{"formula": "NaYBi6", "sg": "P4/mmm", "case": "-3% biaxial strain in the (001) plane", "xc": "revPBE", "volume [Å³/atom]": 31.6}
{"formula": "Sc2InAlO6", "sg": "R3", "case": "-1% biaxial strain in the (0001) plane", "xc": "r²SCAN", "remark": "doubtful: two programs disagree under PBEsol", "hole mass (harmonic mean over directions) [m_e]": 1.888}
{"formula": "Al2NP", "sg": "R3m", "case": "+0.75% biaxial strain in the (0001) plane", "xc": "PET-MAD-S 1.6 (machine-learned potential)", "energy relative to the unstrained cell [meV/atom]": 1.204, "mean in-plane stress, positive in tension [GPa]": 1.704}
{"formula": "InB7N8", "sg": "Amm2", "case": "at 4 GPa", "xc": "rev-vdW-DF2", "longest distance from N to its first shell of neighbours [Å]": 1.565, "change in volume [%]": -8.149}
{"formula": "K3InCl6", "sg": "Fm-3m", "xc": "LDA", "remark": "doubtful", "hole mass (harmonic mean over directions) [m_e]": 1.816}
{"formula": "InGa6AlN8", "sg": "Cm", "xc": "HSE06@PBE", "calculated band gap [eV]": 2.74}
{"formula": "Pb2MgSeTe2", "sg": "P-3m1", "case": "on the lattice of Pb2CdSeTe2", "xc": "PBE", "bulk modulus [GPa]": 40}
{"formula": "Zn5S3Se2", "sg": "R3m", "xc": "PBEsol", "formation energy [eV/atom]": -0.74}
{"formula": "W2S3Te", "sg": "Pmc21", "case": "-3.6% uniaxial strain along [100]", "xc": "PET-OMat-S+D3(BJ) (machine-learned potential)", "energy relative to the unstrained cell [meV/atom]": 16.02, "uniaxial stress, positive in tension [GPa]": -7.469}
{"formula": "KGaF4", "sg": "I4/mcm", "xc": "PBEsol+D3(BJ)", "calculated band gap [eV]": 4.65}
{"formula": "lautite (CuAsS)", "case": "+2.25% biaxial strain in the (001) plane", "xc": "vdW-DF-cx", "calculated band gap [eV]": 0.00}
{"formula": "Sc2Cr4O9", "sg": "Pbam", "xc": "PBE+U", "magnetic moment [μB/atom]": 0.00}
{"formula": "ZrGeO4", "sg": "I-4m2", "xc": "PBEsol+D3(BJ)-ATM", "calculated band gap [eV]": 3.15}
{"formula": "Al2CS", "sg": "R3m", "xc": "PET-MAD-S 1.6 (machine-learned potential)", "volume [Å³/atom]": 15.3}
{"formula": "anatase TiO2", "sg": "I41/amd", "case": "-1.5% biaxial strain in the (001) plane", "xc": "PBE", "energy relative to the unstrained cell [meV/atom]": 4.210, "mean in-plane stress, positive in tension [GPa]": -3.813}
{"formula": "HfTi2Nb3N6", "sg": "C2/m", "case": "+2% uniaxial strain along [001], other dimensions held", "xc": "PBEsol", "density of states within about 0.4 eV of the Fermi level [states/eV per atom]": 0.434, "energy relative to the unstrained cell [meV/atom]": 6.456, "uniaxial stress, positive in tension [GPa]": 9.823}